Computed values

| Crystal | Symmetry | Case | expt. | Functional | Remark | Result |
|---|---|---|---|---|---|---|
| Ge$_2$Se$_6$Te | #12 | on the lattice of Sn2TeSe6 | - | r2SCAN+rVV10 | without LO-TO splitting | highest zone-center phonon 254 cm⁻¹ |
| Ba3Ti2S7 | I4/mmm | - | - | HSE06 hybrid DFT | - | calculated smallest direct gap 0.808 eV |
| Ta3Ru4Cu | Pmmm | - | - | MACE-MPA-0 (machine-learned potential) | - | lowest optical phonon at the zone centre (negative if imaginary) 82.87 cm⁻¹ |
| AlCoLiV | #216 | - | - | r2SCAN meta-GGA | - | volume 12 Å³ per atom |
| AlHfPd$_2$ | #194 | - | - | HSE06 hybrid DFT | doubtful: it includes the strain energy of another functional's geometry | formation energy -1.0 eV per atom |
| Ni4Sn5Ge3 | P-43m | +2.4% uniaxial strain along [001] | - | PET-OMat-S (machine-learned potential) | - | energy relative to the unstrained cell 2.939 meV/atom; uniaxial stress, positive in tension 2.057 GPa |
| CdCs$_2$F$_6$Na | #225 | - | - | HSE06 hybrid DFT | doubtful: the cell's symmetry or starting geometry may have kept it from a lower structure; without LO-TO splitting | highest zone-center phonon 389 cm⁻¹ |
| CdFe$_2$Ti$_8$Zn | #139 | +0.75% uniaxial strain along [001] | - | r2SCAN meta-GGA | - | volume 16 Å³ per atom |
| Cd$_2$Pb$_2$SSe$_3$ | #160 | - | - | optB88-vdW | - | calculated smallest direct gap 0.699 eV |
| B4PAsSb2 | Amm2 | - | - | B3LYP | - | calculated band gap 2.0 eV |
| AlAs$_5$Ga$_2$La$_2$ | #119 | - | - | r2SCAN meta-GGA | - | volume 29 Å³ per atom |
| TiMo3 | P4/nmm | - | - | r2SCAN meta-GGA | - | calculated band gap 0.0 eV |
| Bi$_2$KMg$_2$Na | #99 | - | - | HSE06 hybrid DFT | - | calculated smallest direct gap 0.686 eV; hole mass (harmonic mean over directions) 0.164 m_e; shear modulus (Hill average) 12.31 GPa; Young's modulus (Hill average) 31.04 GPa; elastic constant C11 55.41 GPa; elastic constant C12 6.67 GPa |
| Al$_5$As$_6$Ga | #21 | on the lattice of GaAl5P6 | - | r2SCAN meta-GGA | - | calculated smallest direct gap 1.613 eV |
| Co$_3$NbTi$_4$ | #123 | - | - | r2SCAN meta-GGA | doubtful: the cells may be in different spin or electronic states, so their differences needn't come from the stated change; without LO-TO splitting | highest zone-center phonon 318 cm⁻¹ |
| barium thioaluminate | #40 | - | BaAl2S4 (cubic, Pa-3): band gap 4.1 eV | revPBE0 | - | calculated smallest direct gap 5.304 eV |